Simulation summary

* hydroxylated α-Al2O3(0001) slab with 15.3 bridging OH per nm² of surface, ordered monolayer of the aminosilane C10H12F5NSi (O-H* + R-SiMe2(NMe2) → O-SiMe2R* + HNMe2, R = pentafluorophenyl), areal density 2.56 nm⁻², 2-molecule supercell: optB88-vdW on rev-vdW-DF2 geometries (remark: not checked against measurements) average reaction energy per adsorbate (uncoated surface and gas as reference, negative = favourable) -0.50 eV
* hydroxylated (111)-oriented slab of bixbyite Y2O3 with 3.1 bridged OH groups per nm², O atom (in ClMoO2; bonded to Mo, and to Y of the surface) of reacted MoO2Cl2 (split into ClMoO2 (on O and Y) and Cl (on Y)), θ = 0.52 nm⁻²: r2SCAN ΔSCF on r2SCAN+rVV10 geometries (remark: its lab check passed, but had no case like this; other products may be lower) O 1s BE (vs. E_vac of the adsorbate-free surface, one-point calibration to experiment) 534.11 eV, O 1s binding energy shift relative to the substrate peak 1.22 eV, ΔBE_initial(O 1s) vs. substrate peak 1.44 eV, ΔBE_final(O 1s) vs. substrate peak -0.22 eV
* the aqueous cleavage of the Si-O bond of Si(OH)2F-OSi(OH)3 (a cluster model of SiO2) by F⁻, 1 further explicit water, etchant at 1 mol/L, associative path: DLPNO-CCSD(T)/CBS//B3LYP-D4 plus ωB97M-V/SMD solvation (remark: this method missed its lab check; with so few waters the separated reactants lie too high, so the etchant seems too reactive) Gibbs free energy of the reactant complex relative to the separated reactants at 25 °C -39.0 kJ/mol, Gibbs free energy change at 25 °C from the separated reactants to transition state 1 (Si-F bond-forming step) -21.7 kJ/mol, free energy of the adduct intermediate relative to the isolated reactants at 25 °C -48.1 kJ/mol, G_rel(TS2) at 25 °C (Si–O bond rupture, isolated reactants = 0) 17.6 kJ/mol, ΔG_PC relative to isolated reactants (T = 25 °C) -43.0 kJ/mol
* wurtzite AlN, magnesium–vacancy defect pair (Mg_Al–V_N), charge -1, spin 1/2, about Cs symmetry, nucleus: Al with 3 N at 1.90 to 1.94 Å, 3.12 Å from the atom with the most spin, mean of 2 alike: HSE ²⁷Al nuclear quadrupole coupling constant (NQCC) 5.42 MHz, η 0.45, Voronoi spin population of the atom 0.134 electrons, integrated s spin density inside the atomic PAW sphere 0.009 electrons, p contribution to the site's PAW-sphere spin magnetisation 0.021 electrons, d-orbital spin population in the atom's PAW sphere 0.011 electrons
* β-Si3N4(0001) with surface group densities of 6.0 nm⁻² for OH and 6.0 nm⁻² for NH, etch step (*N)2Si(OH)2 + H2O(g) → (*N)Si(OH)3 + *NH (H2O breaking the Si-N back bond, with a neighbouring group of the surface as the proton's relay; once the site has reacted with 1 H2O; the site also has a dative bond to *NH2), 1.50 nm² surface cell: HSE06-D3(BJ)//r2SCAN+rVV10 (remark: one edge is a state of the slab's back; the surface is metastable, as it has a lower form) computed initial thin-slab band gap including surface states 5.02 eV, highest occupied level of the slab relative to the vacuum level before reaction -7.06 eV, lowest unoccupied level of the slab relative to the vacuum level before reaction -2.04 eV
* A-La2O3, strontium–hydrogen defect pair (Sr_La–H_i), charge -1, spin 1/2, about Cs symmetry, nucleus: O with 3 La at 2.32 to 2.34 Å, 1 H at 2.47 Å and 1 Sr at 2.58 Å, 2.47 Å from the atom with the most spin: HSE (remark: this charge is never the stable one) p contribution to the site's PAW-sphere spin magnetisation 0.052 electrons
* Si(100)-(2×1), with one NH2 and one H on each dimer, and every NH2 on the same side of the row, etch step (*Si)2(*SiH)Si(NH2) + HBr(g) → (*Si)2(*SiH)SiBr + NH3(g) (HBr replacing NH2), 1.18 nm² cell: HSE06-D3(BJ)//r2SCAN+rVV10 with a CCSD(T) cluster correction (remark: not checked against measurements; a proton is already shared or passed in the adsorbed state) pre-reaction adsorption energy (negative = favorable) -0.95 eV
* ScAl (Pm-3m), free-standing 1.86 nm thick (100) film, 11 atomic layers, both faces Al-terminated, 300 K, current along [011]: PBEsol on rescaled r2SCAN geometries (remark: not checked against measurements) ballistic conductance per unit width for a Fermi level shift of -0.2 eV 11.2 G₀/nm, ballistic conductance per unit width for a Fermi level shift of -0.1 eV 10.7 G₀/nm, ballistic conductance per unit width for a Fermi level shift of +0.1 eV 8.48 G₀/nm, ballistic conductance per unit width for a Fermi level shift of +0.2 eV 8.82 G₀/nm
* breaking of the germanium-germanium bond in GeH2(GeH3)-GeH3 (a molecular model of germanium) by the OH⁻ ion in water, 2 additional explicit water molecules, 1 M etchant, direct pathway without adduct formation: ωB97M-V/C-PCM//B3LYP-D4 (remark: this method missed its lab check) Gibbs free energy of the reactant complex relative to the separated reactants at 25 °C 38.4 kJ/mol, Gibbs free energy of the intermediate (bond cleaved, new group on the central atom) relative to the separated reactants at 25 °C 57.0 kJ/mol, G(TS2) − G(separated reactants) for H transfer at 25 °C 81.0 kJ/mol, ΔG_PC relative to isolated reactants (T = 25 °C) 39.9 kJ/mol
* amino-functionalized (001) facet of monoclinic-phase HfO2, carrying 3.8 NH2 bridges and 3.8 OH bridges per nm², surface Hf atom (bonded to 5 O and N, and to F of the adsorbate; 1.1 Å below the adsorbate-free surface's top heavy atom; Hf-O 2.02 to 2.31 Å, Hf-N 2.23 Å, Hf-adsorbate F 2.01 Å) beside reacted ClF3 (split into ClF (with no bond to the surface) and 2 × F (on Hf)), θ = 0.95 nm⁻²: r2SCAN ΔSCF on r2SCAN+rVV10 geometries (remark: its lab check passed, but had no case like this; the surface is metastable, as it has a lower form; other products may be lower; less sure for a transition metal in a compound) Hf 4f7/2 binding energy shift relative to the substrate peak -0.12 eV, ΔBE_initial(Hf 4f7/2) vs. substrate peak -0.37 eV, ΔBE_final(Hf 4f7/2) vs. substrate peak 0.25 eV
* amorphous indium-zinc oxide (1:2 In:Zn), Zn atom (bonded to 4 O; 3.27 Å from the defect) at interstitial H (charge -1; as a hydroxyl; nearest metals Zn at 2.2 Å, Zn at 2.2 Å, Zn at 2.6 Å, In at 2.7 Å and In at 2.9 Å): HSE06 on r2SCAN geometries (remark: such values missed their lab check; a learned potential made the glass; it may ionize in a larger cell; metals trap two of the electrons, and in HSE06 such forms are almost never as stable as charge +1) ⁶⁷Zn C_Q 17.4 MHz
* Pt2Si (I4/mmm), isolated [110] nanowire with a diameter of 0.65 nm, made, periodic Pt8Si4 cell of 12 atoms, current parallel to the wire, at 300 K: PBEsol on rescaled r2SCAN geometries (remark: not checked against measurements; partly reconstructed from the ideal cut; gapped, so only thermal carriers conduct and the value is very unsure) conductance in the ballistic limit 1.44 G₀, ballistic conductance normalised to cross-sectional area 0.339 ×10¹⁵ S/m², ballistic conductance per unit area normalised by its bulk value 0.626, (σ/τ)/(σ/τ)_bulk at equal constant τ 0.357